Computed values

Fe4Pt2Pd3 [C2/m, #12], (100) surface plane, thickness t = 8.0 Å
functional: PBEsol
density of states within about 0.2 eV of the Fermi energy: 1.059 states/eV per atom
spin polarisation near the Fermi level: -65.21 %
maximum local spin moment: 3.155 Bohr magnetons

V4Cr3Mo2 [Cm, #8]
functional: vdW-DF2
density of states within about 0.4 eV of the Fermi energy: 0.885 states/eV per atom
ΔE_mix vs. C2/m V4Mo5 and C2/m V4Cr5: 26.65 meV atom⁻¹

MgCdAgInS4 [Cm, #8]
functional: r2SCAN
elastic-constant Debye temperature T_D: 230.5 K

Pd5Al2 [C2/c]
functional: PBEsol
elastic-constant Debye temperature T_D: 282.7 K

SnSb3 [R-3m], (10-11) surface, 12.3 Å film
functional: PET-MAD-S 1.6 (machine-learned potential)
remark: doubtful: the cells may differ in a second way, such as a distortion that only some of them made, so their differences needn't come from the stated change
surface formation energy: 0.3 J/m^2

W3Mo3Al2 [R32], (10-10) surface, 8.1 Å film
functional: HISS
remark: doubtful: it includes the strain energy of another functional's geometry
surface formation energy: 3.4 J/m^2

RaPbTeO6 [P312]
functional: GAM
computed band-gap energy: 1.9 eV

beta-NbPt3, Bi_Nb (site 2 of 2), 1 out of 8
functional: GAM
density of states within about 0.4 eV of the Fermi energy: 0.571 states/eV per atom

ScSnTe [P4/nmm, #129]
functional: PET-MAD-S 1.6 (machine-learned potential)
lowest zone-center optical phonon frequency (negative if imaginary): 52.63 cm-1

ScRhAu2 [I-4m2, #119], (100) surface plane, thickness t = 8.1 Å
functional: PBEsol
surface formation energy: 1.8 J/m^2

Tl2VF6 [Fm-3m, #225], neutral F_i, 36-atom simulation cell
functional: r2SCAN
largest displacement of a host atom: 0.095 Å

strontium fluorotitanate (SrTiF6), slab model of the (110) surface, approximately 9 Å thick, indexed in the ordered unit cell, with Br on the outermost F sites
functional: PBEsol
magnetic moment: 0.0 μ_B/atom

TiPtTe4 [P-3m1, #164], Bi_Te (next to 3 Ti), 1 out of 16
functional: BEEF-vdW
remark: doubtful
density of states within about 0.4 eV of the Fermi energy: 0.468 states/eV per atom

Hf2Ti3MoSi4 [Pm, #6]
functional: LDA
remark: doubtful: it includes the strain energy of another functional's geometry
enthalpy of formation: -0.8 eV/atom

Pd2AsTe [P-6m2, #187], (11-20) surface plane, thickness t = 6.0 Å
functional: HSE06
computed band-gap energy: 0.0 eV

SrIrZnO5 [C2/c, #15]
functional: r2SCAN
lattice constant a: 6.666 Å
lattice constant b: 9.374 Å
length of lattice vector c: 7.291 Å